At the r2SCAN+rVV10 level, Al(111) [Fm3̄m] on top of Ag₂SO₄(001) [Fddd] (remark: this method failed a lab check: work of separation) shows an ideal work of separation of 1.36 J m⁻².

According to DFT-r2SCAN, BiGaGe₆O₁₆ (P1̄, #2) has a V/N of 9.9 Å³/atom.

According to HSE06 + spin-orbit coupling, Ge/Si0.9375Sn0.0625 on Si(110) has a CBO (Si₀.₉₃₇₅Sn₀.₀₆₂₅ − Ge) of -0.211 eV, a VBO (Ge − Si₀.₉₃₇₅Sn₀.₀₆₂₅) of 0.816 eV, a computed bandgap of Ge of 0.173 eV and a computed bandgap of Si₀.₉₃₇₅Sn₀.₀₆₂₅ of 0.778 eV.

According to HSE06 + spin-orbit coupling, GaAs/Al₀.₃₁₂₅Ga₀.₆₈₇₅As₀.₅₆₂₅Sb₀.₄₃₇₅ on GaAs(001) has a CBO (Al₀.₃₁₂₅Ga₀.₆₈₇₅As₀.₅₆₂₅Sb₀.₄₃₇₅ − GaAs) of 0.270 eV, a VBO (GaAs − Al₀.₃₁₂₅Ga₀.₆₈₇₅As₀.₅₆₂₅Sb₀.₄₃₇₅) of -0.433 eV, a computed bandgap of GaAs of 1.30 eV and a computed bandgap of Al₀.₃₁₂₅Ga₀.₆₈₇₅As₀.₅₆₂₅Sb₀.₄₃₇₅ of 1.14 eV.

According to HSE06 + spin-orbit coupling, InAs/In₀.₁₈₇₅Al₀.₅₆₂₅Ga₀.₂₅As₀.₂₅Sb₀.₇₅ on InP(001) has a CBO (In₀.₁₈₇₅Al₀.₅₆₂₅Ga₀.₂₅As₀.₂₅Sb₀.₇₅ − InAs) of 1.13 eV, a VBO (InAs − In₀.₁₈₇₅Al₀.₅₆₂₅Ga₀.₂₅As₀.₂₅Sb₀.₇₅) of -0.341 eV, a computed bandgap of InAs of 0.319 eV and a computed bandgap of In₀.₁₈₇₅Al₀.₅₆₂₅Ga₀.₂₅As₀.₂₅Sb₀.₇₅ of 1.11 eV.

At the r2SCAN+rVV10 level, Ni₃Sn₄(001) [C2/m] on top of InGaSb₂(001) [P4̄m2] [zincblende (100)] shows a shortest distance across the interface of 2.34 Å and an interface dipole potential step ΔV of 0.0334 eV.

According to r2SCAN+rVV10, Fm-3m Ni(100) on Fm-3m LiF(100) has a shortest distance across the interface of 2.20 Å and an interface dipole potential step ΔV of 1.63 eV.

At the r2SCAN+rVV10 level, Ni(111) bonded to orthorhombic perovskite-type YAlO₃(100) (remark: this method failed a lab check: a work of adhesion's change between two substrates) shows an ideal work of separation of 1.50 J m⁻², an adhesion work (no more than twice the surface energy of the metal) of 1.50 J m⁻² and a Young contact angle θY of 113 degrees.

At the DFT-r2SCAN level, calcium hafnate (CaHfO₃) (R3c, #161) shows a computed VBM–CBM gap of 5.33 eV.

At the r2SCAN+rVV10 level, Fm-3m NbN(100) on Fm-3m NbC(100) shows an ideal work of separation of 3.39 J m⁻², a shortest distance across the interface of 2.18 Å and a ΔΦ (NbN relative to NbC) of -0.472 eV.

According to DFT-r2SCAN, Mn₂Fe₃B₂ (I4₁/amd, #141) has a largest site-resolved magnetic moment of 2.72 μB, a magnetic polarization J of 2.01 T, an absolute DOS spin polarization at EF of 19 % and a FM stabilisation energy against the most favourable competing order of 11 meV per magnetic atom.

According to r2SCAN+rVV10 with HSE06 band edges, Fm-3m Na2O(110) on Pm-3m CsBr(110), fit 2 has a VBO (Na₂O − CsBr) of 1.62 eV and a CBO (Na₂O − CsBr) of -0.353 eV.